Ge3C (P3m1), neutral Ge vacancy defect (VGe) (next to 1 C), cell size N_atoms = 36; LDA; near-Fermi-level density of states (DOS, window half-width ≈ 0.4 eV): 0.167 states/eV per atom
CoNiSi4 (R-3m), neutral Co vacancy defect (VCo), cell size N_atoms = 24; PBE; near-Fermi-level density of states (DOS, window half-width ≈ 0.4 eV): 0.248 states/eV per atom
Hf3ZrC4 (Pmmm), neutral C vacancy defect (VC) (site 1 of 3), cell size N_atoms = 32; r2SCAN; near-Fermi-level density of states (DOS, window half-width ≈ 0.4 eV): 0.173 states/eV per atom
Ti (Fm-3m); PBE; near-Fermi-level density of states (DOS, window half-width ≈ 0.4 eV): 1.624 states/eV per atom
ThCr2Si2-type YIr2Si2, neutral interstitial N (N_i), cell size N_atoms = 25; LDA; near-Fermi-level density of states (DOS, window half-width ≈ 0.4 eV): 0.267 states/eV per atom
Th5Bi3 (P6_3/mcm), Sn at the Bi position (SnBi), 8.33% Sn doping; r2SCAN; near-Fermi-level density of states (DOS, window half-width ≈ 0.4 eV): 1.079 states/eV per atom
Ta3V3B4 (P2/m); r2SCAN; near-Fermi-level density of states (DOS, window half-width ≈ 0.4 eV): 0.338 states/eV per atom
Li3Ag3Sn2 (Pmmm), Zn at the Ag position (ZnAg) (site 1 of 3), 8.33% Zn doping; PBE; near-Fermi-level density of states (DOS, window half-width ≈ 0.4 eV): 0.307 states/eV per atom
InGaSbBi (R3m); PBEsol; near-Fermi-level density of states (DOS, window half-width ≈ 0.4 eV): 0.123 states/eV per atom
MoRu3Cu2 (P-6m2); r2SCAN; near-Fermi-level density of states (DOS, window half-width ≈ 0.4 eV): 1.042 states/eV per atom
Sr4PtAu3As4 (P6_3/mmc), neutral interstitial O (O_i), cell size N_atoms = 24; LDA; near-Fermi-level density of states (DOS, window half-width ≈ 0.4 eV): 0.177 states/eV per atom
Fe3Ni4 (R3m), Mo substituting for Fe (site 2 of 3), 16.7% Mo; PBE; near-Fermi-level density of states (DOS, window half-width ≈ 0.4 eV): 1.208 states/eV per atom; spin polarization near EF: -47.72 %; total spin magnetic moment of the cell: 17.21 μB; maximum local spin moment: 2.618 μB